Calculated properties

ZnTe (F-43m) at a substitutional Sb doping level of 2.8×10²⁰ cm⁻³ (Te-site dopant fraction x = 1.56%) (non-SOC calculation, ordered array of charge-neutral dopants, undoped r2SCAN+rVV10 cell parameters) was studied in LAK on r2SCAN geometries (remark: not checked against measurements; its carriers are neither clearly free nor bound), where its Ec(L) − E_CBM in the undoped host equals 0.255 eV and its shift of the L-point conduction band valley relative to EC after doping equals -0.005 eV.

ZnTe (F-43m) at a substitutional Sb doping level of 5.6×10²⁰ cm⁻³ (Te-site dopant fraction x = 3.12%) (non-SOC calculation, ordered array of charge-neutral dopants, undoped r2SCAN+rVV10 cell parameters) was studied in DFT-r2SCAN (remark: not checked against measurements), where its Ec(L) − E_CBM in the undoped host equals 0.355 eV and its shift of the L-point conduction band valley relative to EC after doping equals -0.010 eV.